Relaxed structures from a DFT study of these cases:
- a 2-atom In cluster on Pt(111)
- a single In adatom on Pt(111)
- a 3-atom In cluster on Pt(111)
- a 4-atom In cluster on Pt(111)
- a 5-atom In cluster on Pt(111)
- a 6-atom In cluster on Pt(111)

They can include metastable forms and reference structures, such as a clean host or a free molecule. Learned potentials proposed many of the starting structures, and made any amorphous part.

A slab (InPt64), relaxed in r2SCAN+rVV10 with the first 32 atoms held:
65
Lattice="11.1036 0 0 5.5518 9.616 0 0 0 25.3" pbc="T T F"
Pt 1.388 0.801 2
Pt 4.164 0.801 2
Pt 6.94 0.801 2
Pt 9.716 0.801 2
Pt 2.776 3.205 2
Pt 5.552 3.205 2
Pt 8.328 3.205 2
Pt 11.104 3.205 2
Pt 4.164 5.609 2
Pt 6.94 5.609 2
Pt 9.716 5.609 2
Pt 12.492 5.609 2
Pt 5.552 8.013 2
Pt 8.328 8.013 2
Pt 11.104 8.013 2
Pt 13.879 8.013 2
Pt 2.776 1.603 4.266
Pt 5.552 1.603 4.266
Pt 8.328 1.603 4.266
Pt 11.104 1.603 4.266
Pt 4.164 4.007 4.266
Pt 6.94 4.007 4.266
Pt 9.716 4.007 4.266
Pt 12.492 4.007 4.266
Pt 5.552 6.411 4.266
Pt 8.328 6.411 4.266
Pt 11.104 6.411 4.266
Pt 13.879 6.411 4.266
Pt 6.94 8.815 4.266
Pt 9.716 8.815 4.266
Pt 12.492 8.815 4.266
Pt 15.267 8.815 4.266
Pt 2.775 0 6.51
Pt 5.553 0.001 6.51
Pt 1.388 2.405 6.506
Pt 4.164 2.406 6.51
Pt 6.941 2.406 6.505
Pt 9.716 2.403 6.505
Pt 2.78 4.814 6.518
Pt 5.548 4.814 6.518
Pt 8.326 4.81 6.505
Pt 11.107 4.81 6.505
Pt 4.164 7.213 6.534
Pt 6.933 7.213 6.518
Pt 9.716 7.212 6.506
Pt 12.498 7.214 6.518
Pt 5.549 9.61 6.518
Pt 13.882 9.611 6.518
Pt 1.392 0.81 8.793
Pt 4.162 0.802 8.793
Pt 6.933 0.809 8.792
Pt 9.714 0.814 8.795
Pt 2.77 3.199 8.793
Pt 5.554 3.198 8.792
Pt 8.327 3.207 8.79
Pt 11.101 3.207 8.79
Pt 4.163 5.571 8.841
Pt 6.949 5.604 8.795
Pt 9.715 5.609 8.79
Pt 12.48 5.605 8.795
Pt 5.585 8.034 8.841
Pt 8.336 8.014 8.793
Pt 11.093 8.014 8.793
Pt 13.845 8.034 8.841
In 15.266 7.212 11.011

A slab (InPt64), relaxed in r2SCAN+rVV10 with the first 32 atoms held:
65
Lattice="11.1036 0 0 5.5518 9.616 0 0 0 25.3" pbc="T T F"
Pt 1.388 0.801 2
Pt 4.164 0.801 2
Pt 6.94 0.801 2
Pt 9.716 0.801 2
Pt 2.776 3.205 2
Pt 5.552 3.205 2
Pt 8.328 3.205 2
Pt 11.104 3.205 2
Pt 4.164 5.609 2
Pt 6.94 5.609 2
Pt 9.716 5.609 2
Pt 12.492 5.609 2
Pt 5.552 8.013 2
Pt 8.328 8.013 2
Pt 11.104 8.013 2
Pt 13.879 8.013 2
Pt 2.776 1.603 4.266
Pt 5.552 1.603 4.266
Pt 8.328 1.603 4.266
Pt 11.104 1.603 4.266
Pt 4.164 4.007 4.266
Pt 6.94 4.007 4.266
Pt 9.716 4.007 4.266
Pt 12.492 4.007 4.266
Pt 5.552 6.411 4.266
Pt 8.328 6.411 4.266
Pt 11.104 6.411 4.266
Pt 13.879 6.411 4.266
Pt 6.94 8.815 4.266
Pt 9.716 8.815 4.266
Pt 12.492 8.815 4.266
Pt 15.267 8.815 4.266
Pt 0.005 0.004 6.512
Pt 2.776 0.008 6.531
Pt 5.548 0.004 6.511
Pt 8.329 0.002 6.505
Pt 1.394 2.401 6.532
Pt 4.157 2.401 6.532
Pt 6.937 2.405 6.509
Pt 9.719 2.405 6.509
Pt 2.776 4.804 6.511
Pt 5.55 4.806 6.509
Pt 8.328 4.809 6.51
Pt 11.106 4.807 6.509
Pt 4.165 7.213 6.505
Pt 6.941 7.216 6.509
Pt 9.715 7.215 6.509
Pt 12.492 7.213 6.505
Pt 1.364 0.789 8.85
Pt 4.187 0.788 8.847
Pt 6.942 0.8 8.791
Pt 9.713 0.8 8.791
Pt 2.775 3.234 8.847
Pt 5.566 3.215 8.798
Pt 8.326 3.205 8.791
Pt 11.086 3.215 8.797
Pt 4.163 5.614 8.791
Pt 6.937 5.611 8.791
Pt 9.714 5.61 8.791
Pt 12.491 5.614 8.789
Pt 5.548 8.014 8.791
Pt 8.326 7.995 8.797
Pt 11.106 8.013 8.789
Pt 13.879 8.014 8.787
In 2.779 1.605 11.029

A slab (InPt64), relaxed in RPBE with the first 32 atoms held:
65
Lattice="11.2939 0 0 5.6469 9.7808 0 0 0 25.7336" pbc="T T F"
Pt 1.412 0.815 2.034
Pt 4.235 0.815 2.034
Pt 7.059 0.815 2.034
Pt 9.883 0.815 2.034
Pt 2.824 3.26 2.034
Pt 5.647 3.26 2.034
Pt 8.471 3.26 2.034
Pt 11.294 3.26 2.034
Pt 4.235 5.705 2.034
Pt 7.059 5.705 2.034
Pt 9.883 5.705 2.034
Pt 12.706 5.705 2.034
Pt 5.647 8.15 2.034
Pt 8.471 8.15 2.034
Pt 11.294 8.15 2.034
Pt 14.117 8.15 2.034
Pt 2.824 1.631 4.339
Pt 5.647 1.631 4.339
Pt 8.471 1.631 4.339
Pt 11.294 1.631 4.339
Pt 4.235 4.076 4.339
Pt 7.059 4.076 4.339
Pt 9.883 4.076 4.339
Pt 12.706 4.076 4.339
Pt 5.647 6.521 4.339
Pt 8.471 6.521 4.339
Pt 11.294 6.521 4.339
Pt 14.117 6.521 4.339
Pt 7.059 8.966 4.339
Pt 9.883 8.966 4.339
Pt 12.706 8.966 4.339
Pt 15.529 8.966 4.339
Pt 2.822 0 6.617
Pt 5.649 0 6.617
Pt 1.412 2.446 6.614
Pt 4.236 2.447 6.617
Pt 7.059 2.446 6.613
Pt 9.882 2.443 6.613
Pt 2.828 4.897 6.626
Pt 5.643 4.897 6.626
Pt 8.468 4.893 6.613
Pt 11.297 4.893 6.613
Pt 4.235 7.336 6.642
Pt 7.051 7.337 6.626
Pt 9.882 7.336 6.613
Pt 12.713 7.337 6.626
Pt 5.644 9.774 6.626
Pt 14.121 9.775 6.626
Pt 1.415 0.821 8.935
Pt 4.235 0.816 8.934
Pt 7.056 0.821 8.935
Pt 9.882 0.827 8.938
Pt 2.821 3.256 8.935
Pt 5.65 3.256 8.935
Pt 8.471 3.261 8.931
Pt 11.294 3.262 8.931
Pt 7.068 5.701 8.938
Pt 9.882 5.706 8.931
Pt 12.697 5.701 8.938
Pt 8.477 8.152 8.934
Pt 11.288 8.152 8.935
Pt 4.235 5.675 8.992
Pt 5.674 8.167 8.992
Pt 14.091 8.167 8.992
In 4.235 7.336 11.263

A slab (InPt64), relaxed in PBEsol with the first 32 atoms held:
65
Lattice="11.0829 0 0 5.5415 9.5981 0 0 0 25.2529" pbc="T T F"
Pt 1.386 0.799 1.996
Pt 4.156 0.799 1.996
Pt 6.927 0.799 1.996
Pt 9.698 0.799 1.996
Pt 2.771 3.199 1.996
Pt 5.542 3.199 1.996
Pt 8.312 3.199 1.996
Pt 11.083 3.199 1.996
Pt 4.156 5.599 1.996
Pt 6.927 5.599 1.996
Pt 9.698 5.599 1.996
Pt 12.469 5.599 1.996
Pt 5.542 7.998 1.996
Pt 8.312 7.998 1.996
Pt 11.083 7.998 1.996
Pt 13.853 7.998 1.996
Pt 2.771 1.6 4.258
Pt 5.542 1.6 4.258
Pt 8.312 1.6 4.258
Pt 11.083 1.6 4.258
Pt 4.156 4 4.258
Pt 6.927 4 4.258
Pt 9.698 4 4.258
Pt 12.469 4 4.258
Pt 5.542 6.399 4.258
Pt 8.312 6.399 4.258
Pt 11.083 6.399 4.258
Pt 13.853 6.399 4.258
Pt 6.927 8.799 4.258
Pt 9.698 8.799 4.258
Pt 12.469 8.799 4.258
Pt 15.239 8.799 4.258
Pt 2.77 0 6.494
Pt 5.542 0 6.494
Pt 4.156 2.401 6.494
Pt 6.927 2.401 6.491
Pt 9.697 2.398 6.491
Pt 12.467 2.401 6.491
Pt 2.773 4.804 6.502
Pt 5.539 4.804 6.502
Pt 8.311 4.801 6.491
Pt 11.084 4.801 6.491
Pt 4.156 7.199 6.515
Pt 6.922 7.199 6.502
Pt 9.697 7.198 6.491
Pt 12.473 7.199 6.503
Pt 5.539 9.594 6.502
Pt 13.856 9.594 6.502
Pt 1.39 0.808 8.764
Pt 4.156 0.801 8.764
Pt 6.921 0.808 8.764
Pt 9.697 0.812 8.768
Pt 2.766 3.192 8.764
Pt 5.545 3.192 8.764
Pt 8.313 3.201 8.761
Pt 11.082 3.201 8.761
Pt 4.156 5.56 8.808
Pt 6.936 5.594 8.768
Pt 9.697 5.599 8.761
Pt 12.458 5.594 8.768
Pt 5.576 8.019 8.808
Pt 8.321 8 8.764
Pt 11.073 8 8.764
Pt 13.819 8.019 8.808
In 4.155 7.199 10.981

A slab (In2Pt64), relaxed in r2SCAN+rVV10 with the first 32 atoms held:
66
Lattice="11.1036 0 0 5.5518 9.616 0 0 0 25.3" pbc="T T F"
Pt 1.388 0.801 2
Pt 4.164 0.801 2
Pt 6.94 0.801 2
Pt 9.716 0.801 2
Pt 2.776 3.205 2
Pt 5.552 3.205 2
Pt 8.328 3.205 2
Pt 11.104 3.205 2
Pt 4.164 5.609 2
Pt 6.94 5.609 2
Pt 9.716 5.609 2
Pt 12.492 5.609 2
Pt 5.552 8.013 2
Pt 8.328 8.013 2
Pt 11.104 8.013 2
Pt 13.879 8.013 2
Pt 2.776 1.603 4.266
Pt 5.552 1.603 4.266
Pt 8.328 1.603 4.266
Pt 11.104 1.603 4.266
Pt 4.164 4.007 4.266
Pt 6.94 4.007 4.266
Pt 9.716 4.007 4.266
Pt 12.492 4.007 4.266
Pt 5.552 6.411 4.266
Pt 8.328 6.411 4.266
Pt 11.104 6.411 4.266
Pt 13.879 6.411 4.266
Pt 6.94 8.815 4.266
Pt 9.716 8.815 4.266
Pt 12.492 8.815 4.266
Pt 15.267 8.815 4.266
Pt 8.326 0 6.506
Pt 1.389 2.405 6.504
Pt 4.165 2.407 6.515
Pt 6.933 2.409 6.515
Pt 9.711 2.407 6.503
Pt 2.779 4.809 6.515
Pt 5.549 4.807 6.537
Pt 8.316 4.812 6.54
Pt 11.097 4.809 6.508
Pt 4.164 7.204 6.515
Pt 6.937 7.201 6.54
Pt 9.704 7.206 6.529
Pt 12.485 7.21 6.51
Pt 5.551 9.612 6.503
Pt 8.324 9.611 6.508
Pt 11.098 9.613 6.51
Pt 1.38 0.803 8.792
Pt 4.15 0.794 8.792
Pt 6.933 0.79 8.793
Pt 9.71 0.8 8.788
Pt 2.761 3.198 8.797
Pt 5.545 3.165 8.841
Pt 8.331 3.172 8.799
Pt 11.101 3.2 8.792
Pt 4.125 5.626 8.841
Pt 9.733 5.585 8.843
Pt 12.477 5.604 8.792
Pt 5.523 8.035 8.799
Pt 8.313 8.043 8.843
Pt 11.107 8.017 8.802
Pt 13.865 8.015 8.793
Pt 6.939 5.611 8.89
In 5.406 4.725 11.047
In 8.473 6.496 11.057

A slab (In2Pt64), relaxed in r2SCAN+rVV10 with the first 32 atoms held:
66
Lattice="11.1036 0 0 5.5518 9.616 0 0 0 25.3" pbc="T T F"
Pt 1.388 0.801 2
Pt 4.164 0.801 2
Pt 6.94 0.801 2
Pt 9.716 0.801 2
Pt 2.776 3.205 2
Pt 5.552 3.205 2
Pt 8.328 3.205 2
Pt 11.104 3.205 2
Pt 4.164 5.609 2
Pt 6.94 5.609 2
Pt 9.716 5.609 2
Pt 12.492 5.609 2
Pt 5.552 8.013 2
Pt 8.328 8.013 2
Pt 11.104 8.013 2
Pt 13.879 8.013 2
Pt 2.776 1.603 4.266
Pt 5.552 1.603 4.266
Pt 8.328 1.603 4.266
Pt 11.104 1.603 4.266
Pt 4.164 4.007 4.266
Pt 6.94 4.007 4.266
Pt 9.716 4.007 4.266
Pt 12.492 4.007 4.266
Pt 5.552 6.411 4.266
Pt 8.328 6.411 4.266
Pt 11.104 6.411 4.266
Pt 13.879 6.411 4.266
Pt 6.94 8.815 4.266
Pt 9.716 8.815 4.266
Pt 12.492 8.815 4.266
Pt 15.267 8.815 4.266
Pt 0.006 0 6.513
Pt 2.775 0.005 6.545
Pt 5.537 0.006 6.527
Pt 8.325 0 6.503
Pt 1.392 2.4 6.521
Pt 4.157 2.399 6.544
Pt 6.931 2.402 6.515
Pt 9.716 2.402 6.505
Pt 2.778 4.801 6.513
Pt 5.547 4.801 6.516
Pt 8.326 4.807 6.509
Pt 11.105 4.807 6.505
Pt 4.167 7.209 6.508
Pt 6.942 7.217 6.516
Pt 9.712 7.218 6.515
Pt 12.489 7.214 6.503
Pt 1.342 0.815 8.841
Pt 6.949 0.79 8.796
Pt 9.704 0.796 8.791
Pt 2.738 3.235 8.841
Pt 5.587 3.222 8.834
Pt 8.333 3.198 8.791
Pt 11.09 3.208 8.796
Pt 4.159 5.619 8.803
Pt 6.938 5.605 8.791
Pt 9.719 5.597 8.79
Pt 12.485 5.616 8.791
Pt 5.54 8.007 8.802
Pt 8.328 7.965 8.835
Pt 11.114 8.003 8.796
Pt 13.877 8.011 8.792
Pt 4.18 0.787 8.897
In 8.139 9.441 11.05
In 4.216 2.648 11.051

A slab (In2Pt64), relaxed in RPBE with the first 32 atoms held:
66
Lattice="11.2939 0 0 5.6469 9.7808 0 0 0 25.7336" pbc="T T F"
Pt 1.412 0.815 2.034
Pt 4.235 0.815 2.034
Pt 7.059 0.815 2.034
Pt 9.883 0.815 2.034
Pt 2.824 3.26 2.034
Pt 5.647 3.26 2.034
Pt 8.471 3.26 2.034
Pt 11.294 3.26 2.034
Pt 4.235 5.705 2.034
Pt 7.059 5.705 2.034
Pt 9.883 5.705 2.034
Pt 12.706 5.705 2.034
Pt 5.647 8.15 2.034
Pt 8.471 8.15 2.034
Pt 11.294 8.15 2.034
Pt 14.117 8.15 2.034
Pt 2.824 1.631 4.339
Pt 5.647 1.631 4.339
Pt 8.471 1.631 4.339
Pt 11.294 1.631 4.339
Pt 4.235 4.076 4.339
Pt 7.059 4.076 4.339
Pt 9.883 4.076 4.339
Pt 12.706 4.076 4.339
Pt 5.647 6.521 4.339
Pt 8.471 6.521 4.339
Pt 11.294 6.521 4.339
Pt 14.117 6.521 4.339
Pt 7.059 8.966 4.339
Pt 9.883 8.966 4.339
Pt 12.706 8.966 4.339
Pt 15.529 8.966 4.339
Pt 8.469 0 6.609
Pt 1.412 2.446 6.609
Pt 9.877 2.45 6.608
Pt 4.238 2.451 6.62
Pt 7.053 2.454 6.62
Pt 2.83 4.891 6.62
Pt 5.65 4.893 6.646
Pt 8.459 4.898 6.649
Pt 11.287 4.893 6.612
Pt 4.239 7.328 6.619
Pt 7.059 7.323 6.649
Pt 9.872 7.331 6.633
Pt 12.701 7.334 6.614
Pt 5.648 9.775 6.608
Pt 8.468 9.775 6.612
Pt 11.289 9.779 6.614
Pt 1.406 0.816 8.929
Pt 4.225 0.808 8.927
Pt 7.057 0.809 8.93
Pt 9.88 0.815 8.927
Pt 8.476 3.23 8.936
Pt 2.806 3.251 8.933
Pt 11.29 3.256 8.929
Pt 12.694 5.702 8.927
Pt 5.623 8.172 8.936
Pt 11.306 8.159 8.936
Pt 14.111 8.153 8.93
Pt 5.641 3.226 8.984
Pt 4.202 5.719 8.984
Pt 9.899 5.686 8.988
Pt 8.462 8.176 8.988
Pt 7.063 5.709 9.064
In 5.46 4.784 11.287
In 8.666 6.634 11.301

A slab (In2Pt64), relaxed in PBEsol with the first 32 atoms held:
66
Lattice="11.0829 0 0 5.5415 9.5981 0 0 0 25.2529" pbc="T T F"
Pt 1.386 0.799 1.996
Pt 4.156 0.799 1.996
Pt 6.927 0.799 1.996
Pt 9.698 0.799 1.996
Pt 2.771 3.199 1.996
Pt 5.542 3.199 1.996
Pt 8.312 3.199 1.996
Pt 11.083 3.199 1.996
Pt 4.156 5.599 1.996
Pt 6.927 5.599 1.996
Pt 9.698 5.599 1.996
Pt 12.469 5.599 1.996
Pt 5.542 7.998 1.996
Pt 8.312 7.998 1.996
Pt 11.083 7.998 1.996
Pt 13.853 7.998 1.996
Pt 2.771 1.6 4.258
Pt 5.542 1.6 4.258
Pt 8.312 1.6 4.258
Pt 11.083 1.6 4.258
Pt 4.156 4 4.258
Pt 6.927 4 4.258
Pt 9.698 4 4.258
Pt 12.469 4 4.258
Pt 5.542 6.399 4.258
Pt 8.312 6.399 4.258
Pt 11.083 6.399 4.258
Pt 13.853 6.399 4.258
Pt 6.927 8.799 4.258
Pt 9.698 8.799 4.258
Pt 12.469 8.799 4.258
Pt 15.239 8.799 4.258
Pt 8.313 0.001 6.491
Pt 1.389 2.402 6.491
Pt 4.16 2.404 6.501
Pt 6.924 2.406 6.501
Pt 9.697 2.403 6.49
Pt 2.776 4.801 6.501
Pt 5.541 4.799 6.517
Pt 8.309 4.803 6.521
Pt 11.081 4.801 6.494
Pt 4.16 7.194 6.501
Pt 6.929 7.194 6.521
Pt 9.692 7.196 6.514
Pt 12.466 7.199 6.496
Pt 5.544 9.597 6.49
Pt 8.313 9.596 6.494
Pt 11.082 9.597 6.496
Pt 1.385 0.806 8.765
Pt 4.153 0.797 8.766
Pt 6.931 0.794 8.766
Pt 9.7 0.802 8.763
Pt 2.762 3.195 8.77
Pt 5.541 3.162 8.811
Pt 8.324 3.172 8.773
Pt 11.087 3.197 8.765
Pt 4.123 5.618 8.811
Pt 6.936 5.605 8.838
Pt 9.727 5.581 8.815
Pt 12.463 5.598 8.767
Pt 5.523 8.024 8.773
Pt 8.311 8.033 8.815
Pt 11.098 8.008 8.775
Pt 13.85 8.006 8.767
In 5.432 4.737 11.016
In 8.434 6.47 11.028

A slab (In3Pt64), relaxed in r2SCAN+rVV10 with the first 32 atoms held:
67
Lattice="11.1036 0 0 5.5518 9.616 0 0 0 25.3" pbc="T T F"
Pt 1.388 0.801 2
Pt 4.164 0.801 2
Pt 6.94 0.801 2
Pt 9.716 0.801 2
Pt 2.776 3.205 2
Pt 5.552 3.205 2
Pt 8.328 3.205 2
Pt 11.104 3.205 2
Pt 4.164 5.609 2
Pt 6.94 5.609 2
Pt 9.716 5.609 2
Pt 12.492 5.609 2
Pt 5.552 8.013 2
Pt 8.328 8.013 2
Pt 11.104 8.013 2
Pt 13.879 8.013 2
Pt 2.776 1.603 4.266
Pt 5.552 1.603 4.266
Pt 8.328 1.603 4.266
Pt 11.104 1.603 4.266
Pt 4.164 4.007 4.266
Pt 6.94 4.007 4.266
Pt 9.716 4.007 4.266
Pt 12.492 4.007 4.266
Pt 5.552 6.411 4.266
Pt 8.328 6.411 4.266
Pt 11.104 6.411 4.266
Pt 13.879 6.411 4.266
Pt 6.94 8.815 4.266
Pt 9.716 8.815 4.266
Pt 12.492 8.815 4.266
Pt 15.267 8.815 4.266
Pt 1.391 2.406 6.503
Pt 4.168 2.402 6.505
Pt 6.943 2.401 6.506
Pt 9.717 2.402 6.505
Pt 2.781 4.815 6.511
Pt 5.554 4.815 6.514
Pt 8.331 4.814 6.515
Pt 11.103 4.815 6.511
Pt 4.167 7.212 6.533
Pt 6.942 7.215 6.526
Pt 9.715 7.212 6.533
Pt 12.493 7.214 6.544
Pt 5.551 9.611 6.516
Pt 8.333 9.611 6.516
Pt 11.108 9.608 6.537
Pt 13.878 9.608 6.537
Pt 1.389 0.81 8.798
Pt 4.147 0.825 8.802
Pt 6.942 0.84 8.843
Pt 9.736 0.824 8.802
Pt 2.776 3.198 8.794
Pt 5.558 3.201 8.794
Pt 8.326 3.202 8.795
Pt 11.108 3.198 8.794
Pt 4.166 5.568 8.841
Pt 6.943 5.598 8.809
Pt 9.72 5.569 8.842
Pt 12.495 5.57 8.797
Pt 5.576 8.031 8.842
Pt 8.309 8.031 8.843
Pt 11.107 8.012 8.876
Pt 13.882 8.012 8.877
In 4.307 7.119 11.051
In 9.582 7.121 11.051
In 12.492 8.963 11.08

A slab (In3Pt64), relaxed in r2SCAN+rVV10 with the first 32 atoms held:
67
Lattice="11.1036 0 0 5.5518 9.616 0 0 0 25.3" pbc="T T F"
Pt 1.388 0.801 2
Pt 4.164 0.801 2
Pt 6.94 0.801 2
Pt 9.716 0.801 2
Pt 2.776 3.205 2
Pt 5.552 3.205 2
Pt 8.328 3.205 2
Pt 11.104 3.205 2
Pt 4.164 5.609 2
Pt 6.94 5.609 2
Pt 9.716 5.609 2
Pt 12.492 5.609 2
Pt 5.552 8.013 2
Pt 8.328 8.013 2
Pt 11.104 8.013 2
Pt 13.879 8.013 2
Pt 2.776 1.603 4.266
Pt 5.552 1.603 4.266
Pt 8.328 1.603 4.266
Pt 11.104 1.603 4.266
Pt 4.164 4.007 4.266
Pt 6.94 4.007 4.266
Pt 9.716 4.007 4.266
Pt 12.492 4.007 4.266
Pt 5.552 6.411 4.266
Pt 8.328 6.411 4.266
Pt 11.104 6.411 4.266
Pt 13.879 6.411 4.266
Pt 6.94 8.815 4.266
Pt 9.716 8.815 4.266
Pt 12.492 8.815 4.266
Pt 15.267 8.815 4.266
Pt 0.007 0 6.511
Pt 5.556 0 6.508
Pt 8.334 0.008 6.504
Pt 1.388 2.406 6.502
Pt 4.167 2.404 6.496
Pt 6.948 2.412 6.502
Pt 9.721 2.417 6.522
Pt 2.78 4.813 6.5
Pt 5.563 4.816 6.506
Pt 8.335 4.818 6.537
Pt 11.101 4.816 6.531
Pt 4.175 7.216 6.511
Pt 6.952 7.213 6.539
Pt 9.716 7.216 6.54
Pt 12.491 7.218 6.508
Pt 8.332 9.605 6.521
Pt 1.408 0.83 8.787
Pt 4.183 0.833 8.788
Pt 6.958 0.825 8.785
Pt 9.729 0.808 8.792
Pt 2.797 3.217 8.79
Pt 5.555 3.208 8.786
Pt 8.311 3.198 8.837
Pt 11.153 3.204 8.838
Pt 4.168 5.611 8.793
Pt 6.923 5.587 8.835
Pt 12.54 5.625 8.791
Pt 5.53 8.046 8.831
Pt 13.898 8.032 8.786
Pt 11.16 8.051 8.823
Pt 9.747 5.606 8.867
Pt 8.343 8.053 8.883
In 9.721 3.856 11.046
In 6.714 7.159 11.05
In 9.946 7.31 11.068

A slab (In3Pt64), relaxed in r2SCAN+rVV10 with the first 32 atoms held:
67
Lattice="11.1036 0 0 5.5518 9.616 0 0 0 25.3" pbc="T T F"
Pt 1.388 0.801 2
Pt 4.164 0.801 2
Pt 6.94 0.801 2
Pt 9.716 0.801 2
Pt 2.776 3.205 2
Pt 5.552 3.205 2
Pt 8.328 3.205 2
Pt 11.104 3.205 2
Pt 4.164 5.609 2
Pt 6.94 5.609 2
Pt 9.716 5.609 2
Pt 12.492 5.609 2
Pt 5.552 8.013 2
Pt 8.328 8.013 2
Pt 11.104 8.013 2
Pt 13.879 8.013 2
Pt 2.776 1.603 4.266
Pt 5.552 1.603 4.266
Pt 8.328 1.603 4.266
Pt 11.104 1.603 4.266
Pt 4.164 4.007 4.266
Pt 6.94 4.007 4.266
Pt 9.716 4.007 4.266
Pt 12.492 4.007 4.266
Pt 5.552 6.411 4.266
Pt 8.328 6.411 4.266
Pt 11.104 6.411 4.266
Pt 13.879 6.411 4.266
Pt 6.94 8.815 4.266
Pt 9.716 8.815 4.266
Pt 12.492 8.815 4.266
Pt 15.267 8.815 4.266
Pt 2.78 0.002 6.506
Pt 5.557 0.003 6.538
Pt 8.325 0 6.535
Pt 11.097 0.004 6.514
Pt 1.39 2.408 6.509
Pt 4.17 2.402 6.525
Pt 6.938 2.399 6.534
Pt 9.713 2.403 6.515
Pt 5.552 4.807 6.504
Pt 8.33 4.809 6.506
Pt 11.103 4.817 6.527
Pt 13.879 4.81 6.509
Pt 6.94 7.215 6.504
Pt 9.724 7.214 6.525
Pt 12.489 7.218 6.538
Pt 15.26 7.217 6.514
Pt 1.393 0.804 8.79
Pt 4.136 0.788 8.838
Pt 9.746 0.822 8.839
Pt 2.765 3.216 8.799
Pt 5.555 3.243 8.841
Pt 8.345 3.232 8.796
Pt 11.109 3.198 8.799
Pt 4.171 5.607 8.792
Pt 6.938 5.616 8.793
Pt 9.691 5.606 8.844
Pt 12.513 5.596 8.843
Pt 5.561 8.009 8.795
Pt 8.307 8.024 8.798
Pt 13.898 7.99 8.848
Pt 6.933 0.814 8.877
Pt 11.091 8.014 8.857
In 11.112 6.369 11.044
In 5.406 1.684 11.053
In 14.01 9.568 11.051

A slab (In3Pt64), relaxed in r2SCAN+rVV10 with the first 32 atoms held:
67
Lattice="11.1036 0 0 5.5518 9.616 0 0 0 25.3" pbc="T T F"
Pt 1.388 0.801 2
Pt 4.164 0.801 2
Pt 6.94 0.801 2
Pt 9.716 0.801 2
Pt 2.776 3.205 2
Pt 5.552 3.205 2
Pt 8.328 3.205 2
Pt 11.104 3.205 2
Pt 4.164 5.609 2
Pt 6.94 5.609 2
Pt 9.716 5.609 2
Pt 12.492 5.609 2
Pt 5.552 8.013 2
Pt 8.328 8.013 2
Pt 11.104 8.013 2
Pt 13.879 8.013 2
Pt 2.776 1.603 4.266
Pt 5.552 1.603 4.266
Pt 8.328 1.603 4.266
Pt 11.104 1.603 4.266
Pt 4.164 4.007 4.266
Pt 6.94 4.007 4.266
Pt 9.716 4.007 4.266
Pt 12.492 4.007 4.266
Pt 5.552 6.411 4.266
Pt 8.328 6.411 4.266
Pt 11.104 6.411 4.266
Pt 13.879 6.411 4.266
Pt 6.94 8.815 4.266
Pt 9.716 8.815 4.266
Pt 12.492 8.815 4.266
Pt 15.267 8.815 4.266
Pt 5.551 0 6.507
Pt 1.389 2.404 6.503
Pt 4.165 2.41 6.511
Pt 6.938 2.41 6.51
Pt 9.714 2.404 6.503
Pt 2.79 4.816 6.523
Pt 8.313 4.816 6.523
Pt 11.103 4.81 6.501
Pt 4.17 7.208 6.549
Pt 6.932 7.207 6.548
Pt 9.709 7.211 6.511
Pt 12.496 7.212 6.511
Pt 5.551 9.601 6.522
Pt 8.322 9.612 6.511
Pt 13.883 9.612 6.511
Pt 5.551 4.82 6.55
Pt 1.387 0.824 8.799
Pt 4.162 0.803 8.788
Pt 6.938 0.803 8.788
Pt 9.714 0.824 8.799
Pt 2.757 3.198 8.799
Pt 5.55 3.16 8.825
Pt 8.343 3.197 8.799
Pt 11.102 3.206 8.797
Pt 9.732 5.599 8.797
Pt 12.473 5.599 8.796
Pt 8.368 8.035 8.824
Pt 11.102 8.013 8.79
Pt 13.837 8.035 8.824
Pt 4.128 5.59 8.891
Pt 6.974 5.59 8.891
Pt 5.551 8.056 8.884
In 5.551 4.529 11.082
In 7.178 7.39 11.087
In 15.03 7.389 11.086

A slab (In3Pt64), relaxed in r2SCAN+rVV10 with the first 32 atoms held:
67
Lattice="11.1036 0 0 5.5518 9.616 0 0 0 25.3" pbc="T T F"
Pt 1.388 0.801 2
Pt 4.164 0.801 2
Pt 6.94 0.801 2
Pt 9.716 0.801 2
Pt 2.776 3.205 2
Pt 5.552 3.205 2
Pt 8.328 3.205 2
Pt 11.104 3.205 2
Pt 4.164 5.609 2
Pt 6.94 5.609 2
Pt 9.716 5.609 2
Pt 12.492 5.609 2
Pt 5.552 8.013 2
Pt 8.328 8.013 2
Pt 11.104 8.013 2
Pt 13.879 8.013 2
Pt 2.776 1.603 4.266
Pt 5.552 1.603 4.266
Pt 8.328 1.603 4.266
Pt 11.104 1.603 4.266
Pt 4.164 4.007 4.266
Pt 6.94 4.007 4.266
Pt 9.716 4.007 4.266
Pt 12.492 4.007 4.266
Pt 5.552 6.411 4.266
Pt 8.328 6.411 4.266
Pt 11.104 6.411 4.266
Pt 13.879 6.411 4.266
Pt 6.94 8.815 4.266
Pt 9.716 8.815 4.266
Pt 12.492 8.815 4.266
Pt 15.267 8.815 4.266
Pt 0.021 0.001 6.533
Pt 5.56 0.002 6.533
Pt 8.341 0.004 6.513
Pt 1.403 2.403 6.507
Pt 4.176 2.402 6.507
Pt 6.951 2.403 6.51
Pt 9.731 2.403 6.511
Pt 2.788 4.81 6.5
Pt 5.569 4.814 6.504
Pt 8.341 4.814 6.509
Pt 11.112 4.813 6.505
Pt 4.182 7.218 6.503
Pt 6.962 7.224 6.535
Pt 9.722 7.225 6.537
Pt 12.5 7.218 6.503
Pt 8.343 9.614 6.558
Pt 6.983 0.816 8.808
Pt 9.727 0.816 8.809
Pt 1.405 0.856 8.841
Pt 4.2 0.855 8.843
Pt 2.804 3.22 8.793
Pt 5.58 3.218 8.789
Pt 8.355 3.211 8.793
Pt 11.131 3.219 8.79
Pt 4.185 5.603 8.786
Pt 6.97 5.595 8.799
Pt 9.739 5.595 8.8
Pt 12.523 5.605 8.786
Pt 5.535 7.981 8.828
Pt 11.169 7.984 8.83
Pt 13.905 8.007 8.782
Pt 8.351 8 8.912
In 6.648 8.913 11.004
In 10.039 8.901 11.004
In 8.346 9.302 13.477
